First-principles data

| crystal | case | method | remark | stable charge across the gap of 4H-SiC [e] |
|---|---|---|---|---|
| C substituting for Si close to the interface of SiO2 with the polar 4H-SiC surfaces | 1.7 Å into the amorphous SiO2 from interface 1, the Si face, (0001), of 4H-SiC against SiO2, at a site bonded to 4 O | HSE06 | one site in one model; shallow levels aren't counted | 0.00 |